Simulation summary

G-La₂Si₂O₇ by Meep, on r2SCAN with the gap of HSE06 => wire-grid PER at 193 nm -0.1 dB, wire-grid polarizer transmittance at 193 nm 96 %
Cd₂SnSiAs₄ (space group I4̄) by DD-r2SCANH with spin-orbit coupling => calculated band gap Eg 0.86 eV
Li2EuGeS4 (space group I-42m) by Boltzmann equation in r2SCAN => proportion of the phonon thermal conductivity due to interband tunnelling at 300 K in r2SCAN 6.19 %, mean relative phonon linewidth at 300 K (r2SCAN) 2.2 %
Nd₄AsTe₃ (space group C2/m) by r2SCAN+rVV10 => plasma frequency anisotropy ωp,mid/ωp,max along the principal axes 0.90, planar-surface αs 57 %, −ε′/ε″ (800 nm) 0.61, spectral reflectance at 800 nm 52 %, reflectance difference between polarizations at 800 nm 13 points